Calculated properties

Compound	Space group	Case	Theory	Result
cobalt nickel silicide CoNiSi₄	R3̄m	Ge_Si center (4-fold site), Ge doping level: 25%	AM05	density of states within about 0.4 eV of the Fermi level 0.218 states/eV per atom
hcp cobalt	P6₃/mmc	Au_Co center, Au doping level: 2.78%	PBEsol	lattice constant a 2.472 Å; lattice constant c 3.987 Å; mean distance from the doped site to its 12 nearest neighbours 2.526 Å; change in volume per atom 2.053 %
SrCd₂PSb	P3m1	(112̄0)-oriented surface, film thickness 4.5 Å	PBEsol	ionization energy 4.4 eV
BiSbSe₂Te	R3m	-	PBE	mean electron mass 0.12 m_e